Simulation summary

Formula, Symmetry, System, Theory, Remark, Formation enthalpy [eV atom⁻¹], expt.
SrAg3, P63/mmc, -, DFT (LDA), -, -0.16, -
orthorhombic MgMnRu₄Ga₂, "Immm, No. 71", -, PET-OMat-S (machine-learned potential), -, -0.15, -
hexagonal MnCoGe, "P6̄2m, No. 189", -, DFT-r2SCAN, doubtful: it relaxed to a cell whose proportions differ from the given one's by over 8%, -0.26, -
ZrO2, Pbca, -, MACE-MPA-0 (machine-learned potential), -, -3.49, ZrO2 (phase not stated): formation enthalpy = -1100.6 kJ/mol (298 K)
WNi2Zn3, P4/mmm, -, DFT-HSE06, doubtful: it includes the strain energy of another functional's geometry, -0.02, -
tetragonal Pt₂GeSi, "P4/nmm, No. 129", -, DFT-r2SCAN, -, -0.50, -
orthorhombic Sn₄Zn₄Te₃Se₅, "Cmm2, No. 35", -, r2SCAN+rVV10, -, -0.40, -
orthorhombic TiNiPt₂AlGa, "Pmm2, No. 25", "Pmm2 configuration, 50% heteroatomic pairs", MACE-MPA-0 (machine-learned potential), -, -0.69, -
monoclinic Co₂Pd₅Ni₅, "C2/m, No. 12", -, SevenNet-0 (machine-learned potential), -, 0.06, -
orthorhombic Ru₃PtNi₂, "Pmma, No. 51", -, TM, doubtful: it includes the strain energy of another functional's geometry, 0.16, -
tetragonal Sr₄Hf₃O₁₀, "I4/mmm, No. 139", -, DFT (LDA), doubtful: it includes the strain energy of another functional's geometry, -3.78, -
cubic Hf₄Ta₄MnFe₇, "P4̄3m, No. 215", -, SevenNet-l3i5 (machine-learned potential), -, -0.30, -
orthorhombic Cu₂ZnGeSe₄, "Aem2, No. 39", -, PET-MAD-S 1.6 (machine-learned potential), -, -0.44, -
orthorhombic Fe₅Ge, "Cmmm, No. 65", -, SCAN+rVV10, doubtful: it includes the strain energy of another functional's geometry, -0.10, -
Hf5Al2C3, R-3m, -, LAK, doubtful: it includes the strain energy of another functional's geometry, -0.84, -
orthorhombic IrCuC₄, "Cmmm, No. 65", -, N12, -, 2.28, -